First-principles data

polar orthorhombic (Pca21) ZrO2 with Ga on 6.25% of the cation sites and F on 3.12% of the anion sites, stress-free, one quasi-random Zr30Ga2O62F2 cell by r²SCAN+rVV10 → tr(ε^S)/3 (static, relative) 25.0, static relative permittivity ε_r along the long axis a at constant strain 21.1, ε_22(0), electronic plus ionic, at fixed strain 26.3, ε_33^S (static, polar axis c) 27.7
Ce-substituted Pca2₁ Hf0.5Zr0.5O2, 6.25% of cation sites, (001) film at +2% biaxial strain, one quasi-random Hf15Zr15Ce2O64 cell by r2SCAN (remark: not checked against measurements) → tr(ε^S)/3 (static, relative) 27.8, static dielectric constant normal to the film at fixed strain 28.8, average high-frequency dielectric constant ε_∞ 5.00, static relative permittivity ε_r along the long axis a at constant strain 22.5, ε_22(0), electronic plus ionic, at fixed strain 32.1, ε_33^S (static, polar axis c) 28.8
ZrO2 (polar orthorhombic Pca2₁) doped with Y on 6.25% of the cation sublattice and charge-balanced by vacancies on 1.56% of O sites, (001) film at +3% biaxial strain, one quasi-random Zr30Y2O63 cell by PBEsol (remark: not checked against measurements) → tr(ε^S)/3 (static, relative) 31.0, static dielectric constant normal to the film at fixed strain 32.6, average high-frequency dielectric constant ε_∞ 5.40, static relative permittivity ε_r along the long axis a at constant strain 23.9, ε_22(0), electronic plus ionic, at fixed strain 36.4, ε_33^S (static, polar axis c) 32.6
tetragonal (P42/nmc) HfO2 with La on 12.5% of the cation sites and compensating vacancies on 3.12% of the O sites, with the dopants clustered on neighbouring sites, stress-free, Hf28La4O62 cell by HSE06 (remark: the same calculation in r2SCAN+rVV10 missed its lab check; the tetragonal cell is distorted, and is tetragonal only on average) → tr(ε^S)/3 (static, relative) 27.8, lowest eigenvalue of the clamped static dielectric tensor 22.4, intermediate principal clamped static permittivity ε^S 27.6, maximum principal static dielectric constant, strain-clamped 33.3